Calculations on hexagonal SnS2 (P6_3/mmc, #194) with PBE+D3(BJ) yield a total energy with respect to the P63mc structure of 276.4 meV per atom. With PET-OMAD-S (machine-learned potential), we obtain for 3C-SiC (F-43m) a total energy with respect to the P63mc structure of -1.54 meV per atom. Calculations on ZnS (P63/mmc) with PET-OMat-S (machine-learned potential) yield a total energy with respect to the P63mc structure of 343.5 meV per atom. Calculations on tetragonal MoN (I4/mmm, #139) with rSCAN (remark: doubtful: it includes the strain energy of another functional's geometry) yield a total energy with respect to the P63mc structure of 258.3 meV per atom.